Calculated properties

According to r²SCAN, AlIn2GaAsP3 (space group Cm) has a formation energy per atom of -0.47 eV atom⁻¹.

According to WC, 3C-SiC (space group F-43m) (remark: doubtful: it includes the strain energy of another functional's geometry) has a formation energy per atom of -0.28 eV atom⁻¹. As measured, it has a formation enthalpy of -65.3 kJ/mol (cubic, beta, 298.15 K).